DFT results

We ran DFT-r2SCAN on SrPd2Ga (space group R-3m, rhombohedral) and found that its solar absorptivity of a planar surface is 35 %, its plasmonic quality factor −ε1/ε2 at 800 nm is 2.18, its 800 nm reflectivity is 75 %, its visible light transmittance of a film 10 nm thick is 48 % and its reflectivity difference ΔR between polarisations at λ = 800 nm is 43 points.

We ran DFT-HSE06 on RhSBr (space group Pmmn) and found that its calculated band gap is 0.80 eV.